Simulation summary

sodium orthoplumbate (P-1), lead-on-sodium antisite, 2i site at (0.24, 0.98, 0.57), under the growth conditions most favorable for the defect by r²SCAN with HSE06 band edges (remark: further charges may be stable) => energy of defect formation with the Fermi level at the gap centre 0.46 eV
V2Bi4O11 (P-1), vanadium-on-bismuth antisite, 2i site at (0.26, 0.09, 0.35), under the growth conditions most favorable for the defect by r²SCAN with HSE06 band edges (remark: further charges may be stable) => energy of defect formation with the Fermi level at the gap centre 0.37 eV
TaOI2 (C2/m), chlorine substituting for oxygen, chemical potential limit: equilibrium with host decomposition phases by r²SCAN+rVV10 with HSE06 band edges (remark: further charges may be stable) => energy of defect formation with the Fermi level at the gap centre 1.68 eV
Be2RbP3O10 (C2/c), barium substituting for rubidium, under the most favorable growth conditions for the defect by r²SCAN with HSE06 band edges => energy of defect formation with the Fermi level at the gap centre 0.38 eV
Zn4P6ON12 (I-43m), fluorine substituting for oxygen, chemical potential limit: equilibrium with host decomposition phases by r²SCAN with HSE06 band edges => energy of defect formation with the Fermi level at the gap centre 0.74 eV
Ba2OTe (P4/nmm), nitrogen substituting for oxygen, under the most favorable growth conditions for the defect by r²SCAN+rVV10 with HSE06 band edges => energy of defect formation with the Fermi level at the gap centre 1.14 eV
Ba4SrO5 (I4/m), Cl on O's site, site 2b at 0 0 0.5, in the growth that favours it most by r²SCAN with HSE06 band edges (remark: further charges may be stable) => energy of defect formation with the Fermi level at the gap centre -0.61 eV
Ge2ON2 (Cmc21), germanium-on-nitrogen antisite, chemical potential limit: equilibrium with host decomposition phases by r²SCAN with HSE06 band edges => energy of defect formation with the Fermi level at the gap centre 3.68 eV
K3Zn2F7 (I4/mmm), interstitial Zn, in the growth that favours it most by r²SCAN with HSE06 band edges (remark: further charges may be stable) => energy of defect formation with the Fermi level at the gap centre 1.36 eV
orthorhombic bismuth metasilicate (Cmc21), lead substituting for bismuth, under the most favorable growth conditions for the defect by r²SCAN with HSE06 band edges => energy of defect formation with the Fermi level at the gap centre 0.25 eV
ZnSc2O4 (Fd-3m), interstitial Zn, in the growth that favours it most by r²SCAN with HSE06 band edges (remark: further charges may be stable) => energy of defect formation with the Fermi level at the gap centre 0.44 eV
MgBaAsF (P4/nmm), magnesium-on-barium antisite, under the most favorable growth conditions for the defect by r²SCAN with HSE06 band edges => energy of defect formation with the Fermi level at the gap centre 1.18 eV
Ba2CaTeO6 (Fm-3m), Ca on Ba's site, in the growth that favours it most by r²SCAN with HSE06 band edges => energy of defect formation with the Fermi level at the gap centre 0.96 eV
PtMgSr3O6 (R-3c), magnesium-on-platinum antisite, under the most favorable growth conditions for the defect by r²SCAN with HSE06 band edges => energy of defect formation with the Fermi level at the gap centre 0.00 eV
BaY2O4 (Pnma), Ba on Y's site, site 4c at 0.07 0.25 0.39, in the growth that favours it most by r²SCAN with HSE06 band edges => energy of defect formation with the Fermi level at the gap centre 0.19 eV
thortveitite-type Sc2Ge2O7 (C2/m), Fe on Sc's site, in the growth that favours it most by r²SCAN with HSE06 band edges (remark: further charges may be stable; The perfect crystal gains by a distortion that a defect or a carrier set off in another calculation, so it is probably unstable at 0 K, and these numbers are for the undistorted form) => energy of defect formation with the Fermi level at the gap centre 0.57 eV